{"compound": "hydroxylated (-111) surface of monoclinic HfO2 with 2.3 terminal and 2.3 bridging OH groups per nm²", "system": "N atom (bonded to 2 C) of intact adsorbed 1,2,4-triazole, adsorbed at a surface density of 0.76 × 10¹⁴ per cm²", "method": "r2SCAN on r2SCAN+rVV10 geometries", "Bader charge of N (ground state) [e]": -1.25, "Bader charge of N (with the core hole, counting its charge) [e]": -1.10, "adsorbate's gain of Bader electrons with the core hole (which overstates the charge transfer)": 0.12}
{"compound": "α-cristobalite SiO2(101) slab with single (Q3) silanols at a coverage of 4.9 nm⁻²", "system": "N atom (in C8H26N4Zr; bonded to H, 2 C and Zr) of reacted Zr(NMe2)4 (turned into C8H26N4Zr (with H2 from the slab, on O)), adsorbed at a surface density of 0.61 × 10¹⁴ per cm²", "method": "r2SCAN on r2SCAN+rVV10 geometries", "remark": "other products may be lower", "Bader charge of N (ground state) [e]": -1.21, "Bader charge of N (with the core hole, counting its charge) [e]": -1.22, "adsorbate's gain of Bader electrons with the core hole (which overstates the charge transfer)": 0.06}
{"compound": "pristine (0001) facet of α-phase Al2O3", "system": "N atom (in C4H12NSi; bonded to 2 C and Si, and to Al of the surface) of the adsorbed product of the step SiMe2(NMe2)2 → SiMe2(NMe2)* + NMe2*, adsorbed at a surface density of 0.73 × 10¹⁴ per cm²", "method": "r2SCAN on r2SCAN+rVV10 geometries", "remark": "the product may have lower forms", "Bader charge of N (ground state) [e]": -1.58, "Bader charge of N (with the core hole, counting its charge) [e]": -1.37, "adsorbate's gain of Bader electrons with the core hole (which overstates the charge transfer)": 0.14}
{"compound": "clean Mo(110) surface", "system": "N atom (in C6H6N; bonded to H and C, and to 2 Mo of the surface) of the adsorbed product of the step aniline → NHPh* + H* (aniline dissociates at a bond to H), adsorbed at a surface density of 0.89 × 10¹⁴ per cm²", "method": "r2SCAN on r2SCAN+rVV10 geometries", "remark": "the product may have lower forms", "Bader charge of N (ground state) [e]": -1.32, "Bader charge of N (with the core hole, counting its charge) [e]": -1.28, "adsorbate's gain of Bader electrons with the core hole (which overstates the charge transfer)": 0.71}